Calculated properties

Pt5Cu4 (100) (I4/mmm, no. 139), 12.1 Å thin film by r2SCAN => surface energy per unit area 1.82 J m⁻²
La2PdAs2 (P63/mmc, no. 194), neutral arsenic antisite on the palladium site, 30-atom simulation cell, with respect to the elemental phases by N12 (remark: doubtful: it includes the strain energy of another functional's geometry) => formation enthalpy 1.13 eV
Ir2RhAl8 (Immm) by PBEsol => density of states within about 0.4 eV of the Fermi energy 0.262 states/eV per atom, modulus of rigidity (Hill average) 65.82 GPa, aggregate Young's modulus Y (VRH) 172.9 GPa, Voigt-Reuss-Hill Poisson ratio ν_VRH 0.313, longitudinal sound velocity vl (polycrystalline) 5.821 km/s, speed of sound (shear waves, polycrystal) 3.035 km/s
PdNi2Al3 (101) (P4/mmm, no. 123), 13.8 Å thin film by PBEsol => electron work function 4.45 eV